DFT results

Task: estimate the B2GP-PLYP-D3(BJ)//ωB97X-D3(BJ) result for the gas-phase dissociative electron attachment e⁻ + In(allyl)2 → In(allyl)⁻ + allyl (remark: not checked against measurements).
Answer: thermodynamic threshold (T = 0 K) 0.09 eV

Q: What does r²SCAN-D4//ωB97X-D3(BJ) give for the gas-phase dissociative ionization e⁻ + SiMe3(NCO) → SiMe3 + NCO⁺ + 2 e⁻ (remark: not checked against measurements)?
A: The thermodynamic threshold (T = 0 K) is 16.88 eV.

Task: estimate the r²SCAN-D4//ωB97X-D3(BJ) result for the gas-phase dissociative ionization e⁻ + Ga(EtCp)Me → Ga(EtCp)⁺ + CH3 + 2 e⁻ (remark: not checked against measurements).
Answer: thermodynamic threshold (T = 0 K) 8.12 eV

Q: What does r²SCAN-D4//ωB97X-D3(BJ) give for the gas-phase dissociative ionization e⁻ + GaCl2(OPh) → GaCl(OPh)⁺ (rearranged) + Cl + 2 e⁻ (remark: not checked against measurements)?
A: The thermodynamic threshold (T = 0 K) is 11.52 eV.

Task: estimate the CCSD(T)//ωB97X-D3(BJ) result for the SH⁻ + Bi(SH) fragmentation channel in DEA to gaseous Bi(SH)₂ (remark: not checked against measurements).
Answer: thermodynamic threshold (T = 0 K) -0.36 eV

Q: What does CCSD(T)//ωB97X-D3(BJ) give for dissociative ionization of gas-phase CI₄ by electron impact to give CI₃⁺ + I + 2e⁻?
A: The thermodynamic threshold (T = 0 K) is 9.01 eV.

Q: What does r²SCAN-D4//ωB97X-D3(BJ) give for the gas-phase dissociative electron attachment e⁻ + Ta(GeH3)Cl4 → TaCl4⁻ + GeH3 (remark: not checked against measurements; a ground state's spin is unsure)?
A: The thermodynamic threshold (T = 0 K) is 0.09 eV.

Task: estimate the ωB97M-V//ωB97X-D3(BJ) result for the gas-phase dissociative electron attachment e⁻ + nPrCOOH → nPr + HOCO⁻ (parent molecule: butyric acid) (remark: not checked against measurements).
Answer: thermodynamic threshold (T = 0 K) 2.53 eV

Q: What does CCSD(T)//ωB97X-D3(BJ) give for the gas-phase dissociative ionization e⁻ + RhF2(NH2) → RhF2⁺ + NH2 + 2 e⁻ (remark: not checked against measurements; a ground state's spin is unsure)?
A: The thermodynamic threshold (T = 0 K) is 12.72 eV.

Q: What does ωB97M-V//ωB97X-D3(BJ) give for the capture of a free electron by vapor-phase Cu(CO)₃ with dissociation to Cu(CO)₂⁻ + CO (remark: not checked against measurements)?
A: The thermodynamic threshold (T = 0 K) is 0.17 eV.

Q: What does CCSD(T)//ωB97X-D3(BJ) give for the gas-phase ion-pair formation e⁻ + GaMe(OH)2 → GaMe(OH)⁺ + OH⁻ + e⁻ (remark: not checked against measurements)?
A: The thermodynamic threshold (T = 0 K) is 9.54 eV.

Q: What does B2GP-PLYP-D3(BJ)//ωB97X-D3(BJ) give for the gas-phase dissociative electron attachment e⁻ + NMe3 → NMe2⁻ + CH3 (parent molecule: trimethylamine) (remark: not checked against measurements)?
A: The thermodynamic threshold (T = 0 K) is 2.74 eV.

Task: estimate the PBE0-D3(BJ)//ωB97X-D3(BJ) result for the gas-phase dissociative ionization e⁻ + NHCl2 → NHCl + Cl⁺ + 2 e⁻ (remark: not checked against measurements).
Answer: thermodynamic threshold (T = 0 K) 14.92 eV

Task: estimate the r²SCAN-D4//ωB97X-D3(BJ) result for the gas-phase dissociative ionization e⁻ + HfCl2(OMe) → HfCl(OMe) + Cl⁺ + 2 e⁻ (remark: not checked against measurements; the spin-orbit correction may lower a closed shell slightly too much).
Answer: thermodynamic threshold (T = 0 K) 18.46 eV

Task: estimate the ωB97M-V//ωB97X-D3(BJ) result for the gas-phase dissociative ionization e⁻ + EtCpH → C7H9 (SMILES C[CH]C1=CC=CC1) + H⁺ + 2 e⁻ (parent molecule: 1-ethylcyclopentadiene).
Answer: thermodynamic threshold (T = 0 K) 16.79 eV

Q: What does ωB97M-V//ωB97X-D3(BJ) give for the gas-phase dissociative ionization e⁻ + Ga(NMe2)2 → Ga(NMe2) + NMe2⁺ + 2 e⁻ (remark: not checked against measurements; a ground state's spin is unsure; the ion is taken intact, though it has a lower isomer)?
A: The thermodynamic threshold (T = 0 K) is 9.77 eV.

Task: estimate the B2GP-PLYP-D3(BJ)//ωB97X-D3(BJ) result for dissociative electron attachment to gas-phase In(NH₂) giving NH₂⁻ and In (remark: not checked against measurements).
Answer: thermodynamic threshold (T = 0 K) 2.41 eV

Q: What does B2GP-PLYP-D3(BJ)//ωB97X-D3(BJ) give for the gas-phase dissociative ionization e⁻ + FeCp(CO) → FeCp⁺ + CO + 2 e⁻ (remark: not checked against measurements; spin-contaminated)?
A: The thermodynamic threshold (T = 0 K) is 8.17 eV.

Q: What does ωB97M-V//ωB97X-D3(BJ) give for the gas-phase electron-impact dissociative ionization CHF₂O + e⁻ → F⁺ + HCOF + 2e⁻ (parent molecule: difluoromethoxy radical) (remark: not checked against measurements)?
A: The thermodynamic threshold (T = 0 K) is 18.58 eV.

Q: What does B2GP-PLYP-D3(BJ)//ωB97X-D3(BJ) give for the gas-phase dissociative ionization e⁻ + ZnMe(SH) → ZnMe + SH⁺ + 2 e⁻ (remark: not checked against measurements)?
A: The thermodynamic threshold (T = 0 K) is 13.94 eV.

Q: What does PBE0-D3(BJ)//ωB97X-D3(BJ) give for the gas-phase ion-pair formation e⁻ + YCl3(OMe2) → YCl2(OMe2)⁺ + Cl⁻ + e⁻ (remark: not checked against measurements)?
A: The thermodynamic threshold (T = 0 K) is 7.46 eV.

Task: estimate the B2GP-PLYP-D3(BJ)//ωB97X-D3(BJ) result for dissociative electron capture by WH to give W + H⁻ in the gas phase (remark: not checked against measurements; a ground state's spin is unsure).
Answer: thermodynamic threshold (T = 0 K) 2.34 eV

Q: What does PBE0-D3(BJ)//ωB97X-D3(BJ) give for the Br⁻ + ReBr₄⁺ ion-pair channel of gas-phase ReBr₅ under electron impact (remark: not checked against measurements)?
A: The thermodynamic threshold (T = 0 K) is 6.62 eV.

Task: estimate the ωB97M-V//ωB97X-D3(BJ) result for the gas-phase dissociative ionization e⁻ + AlF3(SMe2) → AlF2(SMe2) + F⁺ + 2 e⁻ (remark: not checked against measurements).
Answer: thermodynamic threshold (T = 0 K) 24.51 eV